Simulation summary

With DFT (PBEsol), we obtain for CaReSbBi [I4/mmm] a unit-cell parameter a of 4.242 Å, a c of 21.20 Å, a D_calc of 9.702 g/cm³ and an average nearest-neighbor distance ⟨d_NN⟩ of 2.928 Å. With DFT (PBEsol), we obtain for rutile (TiO2) (remark: doubtful) an electron effective mass of 0.85 m0. When TiO2 (anatase, I41/amd) is measured, the electron mass is 1 m_e (single crystal). Calculations on TiCrP [P-62m] (at 10 GPa) with DFT (PBEsol) yield a calculated band gap of 0.00 eV. Calculations on MoNi2Sn [Fm-3m] with MACE-MPA-0 (machine-learned potential) (remark: without LO-TO splitting) yield a highest phonon wavenumber at q = 0 (without LO–TO splitting) of 179 cm⁻¹. Calculations on Sc2O3 [R-3] with DFT (PBEsol) yield an energy relative to the R-3c phase of 50.98 meV/atom. Calculations on TiSn2SiO8 [P3m1] (P = 4 GPa) with DFT (PBEsol) yield an atomic volume of 23.4 Å³/atom. With DFT (PBEsol), we obtain for cubic PdSe2 a mean density of states in a window of roughly ±0.4 eV centred on E_F of 0.558 states/eV per atom. With DFT-LDA, we obtain for RuCo2NiSi8 [C2/m] (P = 6 GPa) a mean density of states in a window of roughly ±0.4 eV centred on E_F of 0.351 states/eV per atom. With DFT (PBEsol), we obtain for a 2D sheet of HfW2S3Se3 (+0.5% in-plane biaxial strain) a calculated minimum direct band gap of 0.540 eV. Calculations on Pt2Ni2GeSi3 [Pm] (+0.8% biaxial strain in the (001) plane) with PET-OMat-S (machine-learned potential) yield a ΔE vs. the undeformed cell of 1.288 meV/atom and a ⟨σ_∥⟩ (tension positive) of 1.815 GPa. Calculations on TiTaNbN3 [Imm2] (+1% uniaxial strain along [010]) with DFT (PBE) yield a mean density of states in a window of roughly ±0.2 eV centred on E_F of 0.429 states/eV per atom, a ΔE vs. the undeformed cell of 1.773 meV/atom and a uniaxial stress (+ tensile, − compressive) of 5.932 GPa. With DFT (PBE), we obtain for Ba2RuNbO6 [P4/mmm] (+1.6% isotropic strain within the (110) plane) a mean density of states in a window of roughly ±0.2 eV centred on E_F of 0.259 states/eV per atom, a ΔE vs. the undeformed cell of 5.894 meV/atom and a ⟨σ_∥⟩ (tension positive) of 4.494 GPa.